With G0W0 with spin-orbit coupling, we obtain for NaRb3Te2 (space group Ibam) a theoretical band-gap energy of 3.34 eV.